DFT results

- AlInS$_{3}$ (space group Cmc2$_{1}$): r²SCAN+rVV10 bulk modulus B 46 GPa
- Ga$_{2}$Zn$_{3}$Mg$_{2}$ (space group C2/m): DFT (r2SCAN) plasma frequency ω$_{p}$ 6.68 eV, rms band velocity at the Fermi level 11.0 ×10⁵ m/s, electrical resistivity times electron MFP 12.9 ×10⁻¹⁶ Ω m², lowest plasma frequency ω$_{p}$ 4.71 eV, maximum plasma energy ħω_p 7.73 eV, ρ$_{0λ}$ along the best axis 10.2 ×10⁻¹⁶ Ω m²
- ReCs$_{3}$O$_{5}$ (space group Cmcm): DFT (r2SCAN) pressure coefficient of the band gap dE_g/dP 3.9 meV/GPa, calculated band gap volume deformation potential -0.12 eV, calculated rate of change of the minimum vertical gap with the natural logarithm of volume 0.07 eV, bulk modulus under hydrostatic loading 31.2 GPa
- ScCo2Al (space group Fm-3m): DFT (r2SCAN) σ$_{abs}$/V for a small spherical nanoparticle in water at λ = 400–700 nm 15 μm²/μm³, σ$_{abs}$/V for a small spherical nanoparticle in water at λ = 700–1350 nm 5.8 μm²/μm³
- Ga$_{6}$In$_{2}$Mg (space group P6/mmm): DFT (r2SCAN) imaginary dielectric function ε$_{2}$ (interband only) at 0.5 eV 232, imaginary dielectric function ε$_{2}$ (interband only) at 0.75 eV 115, imaginary dielectric function ε$_{2}$ (interband only) at 1 eV 61, imaginary dielectric function ε$_{2}$ (interband only) at 1.25 eV 30, imaginary dielectric function ε$_{2}$ (interband only) at 1.5 eV 21, imaginary dielectric function ε$_{2}$ (interband only) at 2 eV 13
- Sr$_{2}$SiN$_{2}$ (space group Cmce): DFT (r2SCAN) imaginary dielectric function ε$_{2}$ (interband only) at 3 eV 3.1, imaginary dielectric function ε$_{2}$ (interband only) at 5 eV 4.4
- C$_{18}$H$_{48}$GeSi$_{4}$ (space group R3): r²SCAN+rVV10 elastic stiffness constant C$_{15}$ 0.8 GPa
- VGaO$_{4}$ (space group Pnc2): DFT (r2SCAN) elastic stiffness constant C$_{44}$ 23.0 GPa, elastic stiffness constant C$_{55}$ 87.5 GPa, elastic stiffness constant C$_{66}$ 125 GPa